Calculated properties

compound; symmetry; method; remark; result
Cr1 Hg11 Mg4 Se16; I-42m; r2SCAN+rVV10; the magnetic order is undecided; "maximum local magnetic moment 3.42 Bohr magnetons; μ_0M 0.05 T; magnetic energy difference ΔE = E_other − E_FM (lowest-energy other order) 1 meV per magnetic atom"
(11-21)-oriented Ba1 Ga2 Ir3 surface; P6/mmm; RPBE; -; "RPBE ΔE_ads(*H) -0.71 eV; CO adsorption energy (RPBE) -2.115 eV; H adsorption energy minus CO adsorption energy (RPBE) 1.40 eV"
(110)-oriented In1 O6 Sr2 Ta1 surface; I4/m; DFT-r2SCAN; with the H2O split; "adsorption energy for H2O bound to a cationic metal or metalloid centre -1.86 eV; ΔΔE_ads(CO − H2O) at a metal/metalloid ion site 1.36 eV"
alpha-SnWO4; -; r2SCAN+rVV10, averaged at 300 K; -; average effective mass of holes 2.40 m₀